## KSrRhH6(110) (space group F-43m), t_film = 10.8 Å
rev-vdW-DF2 results
conduction band minimum below the vacuum level: 2.29 eV